DFT results

formula, symmetry, case, theory, remark, result
Rb2UBr6, Fm-3m, +4.5% biaxial strain in the (001) plane, DFT (PBEsol), -, magnetic moment 0.2 μB per atom
orthorhombic ordered AlAs0.75Sb0.25, I212121, -, r2SCAN meta-GGA, -, formation energy -0.5 eV per atom
trigonal CaMgHg2Al2, P-3m1, -, DFT (PBEsol), -, volume 21 Å³ per atom
rhombohedral Ba2TlNbO6, R-3, +0.8% uniaxial deformation along [0001], r2SCAN meta-GGA, -, calculated band gap 2.6 eV
orthorhombic Cs2Na2HfSe4, C222, lattice fixed to that of Cs2Ag2HfSe4, DFT (PBEsol), -, calculated band gap 2.3 eV
tetragonal Y2Cu2In, P4/mbm, +2.4% uniaxial deformation along [110], r2SCAN meta-GGA, -, volume 21 Å³ per atom
monoclinic O2BrF, Cc, at a pressure of 1 GPa, r2SCAN+D3(BJ), -, volume 15 Å³ per atom
Li2O, Pnma, -, r2SCAN-L, doubtful, hole mass (harmonic mean over directions) 1.609 m_e
orthorhombic Mn2Fe3Pt2Pd, Pmm2, -, DFT (PBEsol), not the ground state; without LO-TO splitting, highest zone-center phonon 280 cm⁻¹
MnTe, F-43m, +1.5% biaxial strain in the (111) plane, DFT-LDA, -, "orbital moment of the most magnetic element 0.049 μB; energy relative to the unstrained cell 2.567 meV/atom; mean in-plane stress, positive in tension 0.862 GPa"
tetragonal Fr2AsOF5, I4mm, "under uniaxial strain of -2.4% in the [110] direction, other dimensions fixed", HSE06 hybrid DFT, -, calculated smallest direct gap 5.286 eV
monoclinic Ni7Ga3, C2/m, -, DFT (PBEsol), -, density 9.226 g/cm³; mean distance to the nearest neighbour 2.435 Å; lattice constant a 12.79 Å; lattice constant b 3.627 Å; lattice constant c 4.992 Å; β of the conventional cell 105.5 °